Computed values

With transition-state theory on r2SCAN+rVV10, we obtain for tricarbonyl(trimethylenemethane)ruthenium adsorbed on a full inhibitor layer of acetone (bound by acetone → C3H5O* + ½ H2; 3.4 per nm²) on clean (100)-oriented TiN surface (in-plane cell area 1.78 nm², pressure of the gas 10 Pa) (remark: not checked against measurements; its electronic state is in doubt; with estimated vibrations) a log10 of the equilibrium fractional coverage by the intact molecule at 250 °C, ignoring reactions of -9.4.